Crystal & Space group & Case & Method & Theoretical energy gap [eV] \\
\hline
TaMoCo4 & #216 & - & HSE06 & 0.00 \\
CuSnSbTe & #160 & - & r2SCAN & 0.00 \\
Ca6Sn2O & #225 & - & r2SCANh & 0.86 \\
Cu2ScAlSe4 & #121 & - & Hartree-Fock & 8.96 \\
Mg2Y6Ga3Si & I4mm & -2.4% biaxial strain in the (001) plane, other dimensions held & HISS & 0.00 \\
Ga2Al2P3Sb & R3m & +6.75% shear strain between [0001] and [1-100] & RS-DDH & 0.74 \\
Cs2SrPb2Se4 & #12 & - & r2SCAN & 1.45 \\
Ag2TlBSe4 & I-4 & - & r2SCAN & 0.28 \\